## Ca4Se3 (R-3m)
r2SCAN+rVV10 results
ρ_calc: 3.29 g cm⁻³
decomposition energy (negative if stable): 49 meV atom⁻¹
cohesive energy E_c: 4.38 eV per atom
Fermi-level density of states: 0.14 per eV per atom

## Mn6O12H (Cc)
r2SCAN results
ρ_calc: 4.88 g cm⁻³
decomposition energy (negative if stable): 13 meV atom⁻¹
cohesive energy E_c: 4.87 eV per atom

## FeSi4P4 (P1)
r2SCAN results
ρ_calc: 3.39 g cm⁻³
decomposition energy (negative if stable): -22 meV atom⁻¹
cohesive energy E_c: 4.37 eV per atom

## Nb6RbSe8 (P-3)
r2SCAN+rVV10 results
ρ_calc: 6.79 g cm⁻³
decomposition energy (negative if stable): -55 meV atom⁻¹
cohesive energy E_c: 5.31 eV per atom
Fermi-level density of states: 0.15 per eV per atom

## ordered Mg0.5Hg0.5SnP2 (I-4)
r2SCAN results
ρ_calc: 4.83 g cm⁻³
decomposition energy (negative if stable): 36 meV atom⁻¹
cohesive energy E_c: 2.99 eV per atom

## Pt2YB2C (I4/mmm)
r2SCAN results
ρ_calc: 11.04 g cm⁻³
decomposition energy (negative if stable): 63 meV atom⁻¹
cohesive energy E_c: 6.59 eV per atom
Fermi-level density of states: 0.37 per eV per atom

## GaIr2CaSi (I4mm)
r2SCAN results
ρ_calc: 9.97 g cm⁻³
decomposition energy (negative if stable): 36 meV atom⁻¹
cohesive energy E_c: 5.63 eV per atom
Fermi-level density of states: 0.44 per eV per atom

## Sn4S5 (I4/m)
r2SCAN+rVV10 results
ρ_calc: 4.84 g cm⁻³
decomposition energy (negative if stable): 106 meV atom⁻¹
cohesive energy E_c: 3.64 eV per atom
Fermi-level density of states: 0.38 per eV per atom